Computed values

optB88-vdW//rev-vdW-DF2 gives decomposition of surface-bound CN to atomic C and N on the silicon-terminated (110) facet of Mo₅Si₃ (remark: not checked against measurements) a reaction energy with each species adsorbed separately of 0.11 eV.

ωB97M-V//r2SCAN+rVV10 gives iPrOH adsorbed on hydroxylated α-Al2O3(0001), with 15.3 bridging OH per nm² (molecular adsorption, coverage 0.73 nm⁻²) (remark: not checked against measurements) an E_slab+ads − E_slab − E_ads,free of -0.79 eV.

rev-vdW-DF2 predicts that crystalline GeBr₄ (crystalline molecular solid, P21/c symmetry, primitive-cell Z = 4) (remark: this method missed its lab check on differences between like compounds; this functional's sublimation energies depend on the pseudopotentials) has a static energy of sublimation ΔE_sub, phonons and molecular vibrations excluded of 64.0 kJ mol⁻¹, a Δ_subH at 298 K of 59.0 kJ mol⁻¹, an energy required to separate the crystal into isolated molecules frozen at their crystal geometry of 64.1 kJ mol⁻¹ and a negative of the monomer deformation energy in the crystal (−E_def) of -0.1 kJ mol⁻¹.

RPBE//rev-vdW-DF2 gives the reaction Ti(C6H6)2(g) + Al(CH3)3(g) + 39/2 H2(g) → TiAl(s) + 15 CH4(g) (remark: this method missed its lab check, putting depositions too far uphill) a reaction energy (electronic) of -17.35 eV, a reaction free energy ΔG(T = 200 °C, p_i = 1 bar for each gas) of -11.04 eV, a reaction free energy ΔG(T = 300 °C, p_i = 1 bar for each gas) of -10.35 eV and a reaction free energy ΔG(T = 400 °C, p_i = 1 bar for each gas) of -9.59 eV.

r2SCAN+rVV10 gives Hf(OEt)4 adsorbed on dried amorphous SiO2, with strained, exposed Si and 1.4 free OH per nm² (molecular adsorption, coverage 0.34 nm⁻²) (remark: one small patch, and a learned potential made the glass; the surface is metastable, as it has a lower form; at best metastable, as a reacted form is lower in r2SCAN+rVV10) a total Bader charge summed over the adsorbate atoms, net of nuclear charge of -0.04 e and a ΔE_vac on adsorption of -0.77 eV.

RPBE + dilute-defect thermodynamics predicts that IrSi [Pnma] (0.2 at.% excess Ir) (remark: the same calculation in r2SCAN missed its lab check on diffusion in compounds; the perfect crystal would probably distort at 0 K; a lower path may exist; the crystal distorts easily, so it may depend on the cell; may not be converged with the cell's size) has an apparent activation energy of a-axis diffusion by the Si interstitial mechanism at 300 °C, including defect formation and migration of 4.89 eV.

DFT (PBEsol) gives Ir4 cluster adsorbed on clean AlN(101̄0) (putative global minimum, unreacted with the surface) (remark: the same calculation in r2SCAN+rVV10 missed its lab check; a larger cell may hold a lower, longer shape; the flat form isn't level) an E_b/n relative to isolated adatoms (positive = attractive) of 1.55 eV, an adatom detachment energy (one atom, final state an isolated adatom) of 1.79 eV, a formation energy per atom relative to the bulk metal of 2.31 eV, a cluster binding energy per atom with respect to atoms in vacuum (> 0 if bound) of 6.07 eV and a splitting energy into 2-atom + 2-atom adsorbed clusters of 2.21 eV.

optB88-vdW//rev-vdW-DF2 predicts that N₂H₄/Ru(0001) (remark: the same calculation in rev-vdW-DF2 missed its lab check on binding energies) has a harmonic-oscillator adsorption free energy at 10 Pa, 200 °C of -0.39 eV, a harmonic-oscillator adsorption free energy at 10 Pa, 300 °C of -0.13 eV and a harmonic-oscillator adsorption free energy at 10 Pa, 400 °C of 0.12 eV.

r2SCAN on HSE06 geometries predicts that interstitial oxygen paired with nitrogen-site carbon in beta-silicon nitride (charge +2, spin 1/2, on the N site with 3 Si at a mean 1.73 Å, about C1 symmetry, nucleus: C with 1 O at 1.38 Å, 1 N at 1.46 Å and 1 Si at 1.85 Å, part of the defect and with the most spin) has a net unpaired spin inside the atomic Voronoi polyhedron of 0.698 electrons.

PBE0-D3(BJ)//ωB97X-D3(BJ) gives gaseous Mo(allyl)(CO)2 (name: (allyl)dicarbonylmolybdenum) (remark: a ground state's spin is unsure) an electronic energy difference E(quartet) − E(doublet) of 0.15 eV.

HSE06-D3(BJ)//r2SCAN+rVV10 predicts that the etch reaction ZrF4(s) + 2 C2H6(g) → ZrF2(C2H5)2(g) + 2 HF(g) of bulk solid ZrF₄ [C2/c] (remark: only r2SCAN+rVV10 has a lab check's verdict) has an energy change of the overall reaction per etched atom of 7.08 eV.

rev-vdW-DF2 predicts that bromine transfer from adsorbed Ta(NH₃)Br to the N-terminated ε-TaN(101̄1) surface to form adsorbed Ta(NH₃) (remark: this method missed its lab check) has an E_a from the adsorbed reactant of 0.28 eV.

HSE06 hybrid DFT predicts that oxygen-site nitrogen in ferroelectric lithium tantalate [R3c, no. 161] has a closest nitrogen–oxygen distance, charge state +5 of 1.24 Å, a Δr(N) from the lattice site, q = +5 of 1.51 Å, a closest nitrogen–oxygen distance, charge state +4 of 1.35 Å, a Δr(N) from the lattice site, q = +4 of 1.54 Å, a closest nitrogen–tantalum distance, charge state -1 of 1.87 Å and a Δr(N) from the lattice site, q = -1 of 0.04 Å.

ωB97X-D3(BJ) gives gaseous Rh(hfac)(CO)2⁺ (doublet, cation of: dicarbonyl(hexafluoroacetylacetonato)rhodium) a Rh Hirshfeld charge of 0.62 e, a Hirshfeld charge on the hexafluoroacetylacetonato ligand of -0.05 e, a Hirshfeld charge on each CO ligand of 0.22 e, a Hirshfeld spin density on Rh of 0.97, a Hirshfeld spin population on the hexafluoroacetylacetonato ligand of 0.02 and a Hirshfeld spin population per carbonyl ligand of 0.00.

PBEsol + transition-state theory with r2SCAN vibrations gives yttrium monosilicide [Cmcm, no. 63] (0.2 at% Si above stoichiometry) (remark: the same calculation in r2SCAN missed its lab check on diffusion in compounds; a lower path may exist) an activation energy for net-transport (non-tracer) diffusion of Y along the c axis at 300 °C of 2.35 eV, a log10 of the mass-transport (non-tracer) diffusion coefficient of Y along the c axis in cm²/s at 100 °C of -37.3, a log10 of the mass-transport (non-tracer) diffusion coefficient of Y along the c axis in cm²/s at 300 °C of -26.2 and a log10 of the mass-transport (non-tracer) diffusion coefficient of Y along the c axis in cm²/s at 400 °C of -23.1.

r2SCAN+rVV10 predicts that the reaction Si-CH3 + NH3 → Si-NH2 + CH4 of one molecule with one Si-CH3 bond in amorphous porous organosilicate (SiCOH) with a 2:3 molar ratio of methyl groups to silicon (Si₂₇C₁₈O₄₅H₅₄ structural model) (at one 1.84 Å bond picked for a low transition state and for a low product, with the attacked Si bonded to 3 O and 1 C, and the leaving C to 3 H and 1 Si at angles of 111°, 111° and 111° to the bond, in the product) (remark: the glass is a bond-switching model) has a Bader atomic charge Q of the attacked silicon centre of 3.22 e and a Bader charge on the N atom of the molecule of -1.64 e.

r2SCAN+rVV10 gives tricarbonyl(cycloheptatriene)molybdenum adsorbed on a full inhibitor layer of butylphosphonic acid (bound by BuPO3H2 → PC4H10O3* + ½ H2; 5.9 per nm²), less one molecule per cell, on bare (110) face of molybdenum (A = 1.54 nm² per cell) (remark: the reference layer relaxed to a lower form) a min. d(H···H) between adsorbate and inhibitor of 2.10 Å, a vertical distance of the precursor's Mo above the undisturbed layer's highest heavy atom of 3.1 Å and a Bader charge of the adsorbate of -0.18 e.

PBE0-D3(BJ)//ωB97X-D3(BJ) predicts that the gas-phase ion-pair formation e⁻ + BH2(SiH3) → BH(SiH3)⁺ + H⁻ + e⁻ (remark: not checked against measurements) has a reaction threshold energy from thermochemistry at 0 K of 11.23 eV.

ωB97M-V//ωB97X-D3(BJ) predicts that the gas-phase dissociative ionization e⁻ + YEtCl2 → YEtCl + Cl⁺ + 2 e⁻ (remark: not checked against measurements) has a reaction threshold energy from thermochemistry at 0 K of 18.58 eV.

CCSD(T)//PBE0-D3(BJ) predicts that the gas-phase reaction cyclo[C(O)CH2CHCHCHCHCHCH] → cyclo[C(O)CH2CHCHCHCHCCH] + H (remark: not checked against measurements; a species has a lower, rearranged form) has a ΔH_rxn at 298 K of 411.7 kJ mol⁻¹.

binary-encounter-Bethe (BEB) theory on Hartree-Fock orbitals with an ωB97M-V threshold gives gaseous IrHF2 (name: difluorohydridoiridium) (remark: not checked against measurements; Hartree-Fock's electronic state may differ from DFT's) an electron-impact total ionization cross section (TICS) at 12 eV of 0.0683 Å², an electron-impact total ionization cross section (TICS) at 15 eV of 0.403 Å², an electron-impact total ionization cross section (TICS) at 20 eV of 1.49 Å², an electron-impact total ionization cross section (TICS) at 30 eV of 3.74 Å², an electron-impact total ionization cross section (TICS) at 50 eV of 5.90 Å² and an electron-impact total ionization cross section (TICS) at 70 eV of 6.68 Å².

r2SCAN on an unrelaxed geometry taken from a crystal predicts that gaseous Ni(C13H15)2 (C13H15 has SMILES CC(C)(C)[c-]1ccc2ccccc21) (from the crystal with space group P-1, 2 formula units per primitive cell) has an energy of the S = 1 state relative to the S = 0 state of 84 kJ/mol.

ωB97M-V//ωB97X-D3(BJ) predicts that formation of the ZnH⁻ product ion from gas-phase ZnH(SiH₃)⁻ by SiH₃ loss (remark: not checked against measurements) has a dissociation energy D_0 of 2.19 eV.

LAK ΔSCF on r2SCAN geometries gives a Ga atom (neighbours O at 1.84, 1.85 and 1.87 Å; H at 1.59 Å; nearest metal Ga at 3.08 Å; 1.59 Å from the defect) at an O vacancy holding two H (charge 0; as two H on metals; the missing O was bonded to 2 In and 1 Ga; nearest metals Ga at 1.8 Å, In at 2.1 Å, In at 2.4 Å, Ga at 3.4 Å and Zn at 3.5 Å) in amorphous In-Ga-Zn oxide (In:Ga:Zn = 3:1:2) (remark: not checked against measurements; a learned potential made the glass) a Ga 2p binding energy relative to the average for gallium in the defect-free film of 0.40 eV.

transition-state theory on RPBE with r2SCAN+rVV10's prefactor gives a homoepitaxial Cu adatom on Cu(100) (remark: the same calculation in r2SCAN+rVV10 missed its lab check on barriers) a k_hop per path along the easiest direction (T = 25 °C) of 7600 s⁻¹, a k_hop per path along the easiest direction (T = 100 °C) of 420000 s⁻¹, a k_hop per path along the easiest direction (T = 250 °C) of 4.1e+07 s⁻¹ and a k_hop per path along the easiest direction (T = 400 °C) of 5.2e+08 s⁻¹.

r2SCAN+rVV10 gives a pseudomorphic W film on monolayer WSe₂ (2 ML) a work function (WF) of 3.87 eV, a shortest bond from the contact layer to a substrate Se atom of 2.69 Å, an atoms-in-molecules (AIM) charge per atom of the first layer of 0.18 e, a magnitude of the topmost atomic layer's Hirshfeld magnetic moment per atom (spin only) of 0.00 μB and a top-layer ε_d relative to E_F of 0.23 eV.

r2SCAN-D4/SMD//B3LYP-D4 gives the oxidative attack of H₂O₂ on the Ga–Sb bond of the GaCl₂(H₂O)–SbH₂ cluster model of GaSb in water (reactants plus 3 explicit H2O, etchant conc. 1 M, multistep oxidative route) (remark: this method missed its lab check; B3LYP-D4 and ωB97M-V disagree, so the saddle may be misplaced; the metal has fewer neighbors than in many solids, so may react far more easily than its film; the metal may hold too few waters; ωB97M-V's barriers on metals are below measured ones) a ΔG‡(25 °C, largest rise from reactants or any earlier minimum) of 48.8 kJ mol⁻¹ and a log10(k_Eyring/s⁻¹) per bond at 25 °C with 1 mol/L etchant of 4.2.

r2SCAN+rVV10 gives wurtzite Al0.75Sc0.25N with In on 16.7% of the cation sites (stress-free, one quasi-random Al28Sc12In8N48 cell) a static relative permittivity ε_r normal to c at constant strain of 9.59 and a low-frequency dielectric constant for E ∥ c, clamped cell of 12.15.

ωB97M-V/SMD//B3LYP-D4 predicts that aqueous Si-N scission with F⁻ as the etching species (Si(CH₃)₃-NHSiH₃ cluster for SiCN) (with 3 extra water molecules treated explicitly, 1 mol L⁻¹ etchant, direct pathway involving no adduct) (remark: this method missed its lab check) has a ΔG of the reactant complex vs. separated reactants (25 °C) of 34.0 kJ mol⁻¹, a ΔG‡ relative to separated reactants (Si-F forming, Si-N breaking, H transfer, 25 °C) of 105.3 kJ mol⁻¹ and a product-complex free energy at 25 °C, referenced to the free reactants of 61.7 kJ mol⁻¹.

r2SCAN meta-GGA predicts that interstitial nitrogen paired with gallium-site silicon in gallium nitride (charge 0, Cs symmetry, local vibrational mode: the 9th highest of 11, in a phonon gap) (remark: its lab check passed, but had no case like this) has a harmonic vibrational frequency of 410 cm⁻¹, a harmonic wavenumber after ¹⁴N → ¹⁵N isotopic substitution at the defect N atom of 410 cm⁻¹ and a harmonic LVM frequency ω with ³⁰Si instead of ²⁸Si as the defect Si atom of 406 cm⁻¹.

LAK gives copper diselenide [Pnnm, no. 58] (r²SCAN geometry, c < a < b setting) an areal ballistic conductance for transport normal to the (111) plane of 0.557 ×10¹⁵ S/m².

rev-vdW-DF2 gives an adatom of H on free-standing monolayer GeS (puckered) (remark: one charge is never the lowest in HSE06 (negative U); such values missed their lab check) an E(1+/0) - E_VBM of 1.01 eV, an E_CBM - E(1+/0) of 0.65 eV, an absolute (+1/0) transition level (vacuum level = 0) of -4.15 eV, an E(0/1−) - E_VBM of 0.86 eV, an E_CBM - E(0/1−) of 0.79 eV and an absolute (0/-1) transition level (vacuum level = 0) of -4.29 eV.